Simulation summary

formula	system	functional	remark	result
a free-standing (011) film of 8 cation layers cut from polar orthorhombic (Pca21) ZrO2	polar axis c, 1×2 cell, with 1 × (F⁻ added on the positive face and O replaced by F on the negative face) per 76 Å² cell	r²SCAN+rVV10	not checked against measurements; it may have no barrier to the lower form; only metastable	mean bond length of F bound to 1 cation (at the polarization's positive face) 1.91 Å; mean Bader charge of F bound to 1 cation (at the polarization's positive face) -0.70 e; average metal–oxygen bond distance for O bonded to 2 cations at the positively poled surface 2.01 Å; average Bader charge of O_2c on the P+ surface -1.24 e; average metal–oxygen bond distance for O bonded to 3 cations at the positively poled surface 2.14 Å; average Bader charge of O_3c on the P+ surface -1.31 e
a free-standing (101) film of 8 cation layers cut from polar orthorhombic (Pca21) HfO2	polar axis c, with 3 × (O replaced by 2 F) on each face per 36 Å² cell	r²SCAN+rVV10	not checked against measurements; it may have no barrier to the lower form; only metastable	mean bond length of F bound to 1 cation (at the polarization's negative face) 1.87 Å; mean Bader charge of F bound to 1 cation (at the polarization's negative face) -0.64 e; ⟨d$_M$–F⟩ for μ_2-F at the negative polar surface 2.12 Å; average Bader charge of F bonded to 2 cations at the negative polar face -0.74 e; ⟨d$_M$–O⟩ for μ_3-O at the negative polar surface 2.08 Å; average Bader charge of O bonded to 3 cations at the negative polar face -1.29 e
a free-standing (011) film of 8 cation layers cut from polar orthorhombic (Pca21) Hf0.5Zr0.5O2	polar axis c, Hf and Zr in alternate planes, with 1 × (F⁻ added on the positive face and H⁺ added on the negative face) per 37 Å² cell	r²SCAN+rVV10	not checked against measurements	mean bond length of F bound to 1 cation (at the polarization's positive face) 1.91 Å; mean Bader charge of F bound to 1 cation (at the polarization's positive face) -0.69 e; average metal–oxygen bond distance for O bonded to 2 cations at the positively poled surface 1.98 Å; average Bader charge of O_2c on the P+ surface -1.25 e; average metal–oxygen bond distance for O bonded to 3 cations at the positively poled surface 2.10 Å; average Bader charge of O_3c on the P+ surface -1.29 e